According to PET-MAD-S 1.6 (machine-learned potential), rhombohedral GeSb₂SeTe₃ (space group R3m) (uniaxially strained by +1.2% along [0001]) has a volume of 28.6 A^3/atom. According to DFT-PBEsol, orthorhombic La₂Pd₂GaAs (space group Imm2) has a mean density of states in a window of roughly ±0.2 eV centred on E_F of 0.483 states/eV per atom. According to DFT (LDA), stannite silver zinc tin sulfide has a volume of 21.6 A^3/atom. According to DFT-PBE, orthorhombic La₅Fe₂Al₃ (space group Cmcm) has a net spin moment of 0.21 μ_B/atom.